Simulation summary

formula  case  method  remark  share of the mode's kinetic energy (on the defect's S)  share of the mode's kinetic energy (on a Ga 2.29 Å from the defect's S, the highest in share of 3 such)  share of the mode's kinetic energy (on a Ga 2.29 Å from the defect's S, the 2nd highest in share of 3 such)  share of the mode's kinetic energy (on a Ga 2.29 Å from the defect's S, the 3rd highest in share of 3 such)
α-gallium mononitride  vacancy–S defect pair (Vac_Ga–S_N), charge +1, C3v symmetry, local vibrational mode: the only one, 2-fold degenerate, in a phonon gap  DFT (r2SCAN)  the ground state's spin is unsure  0.68  0.07  0.07  0.07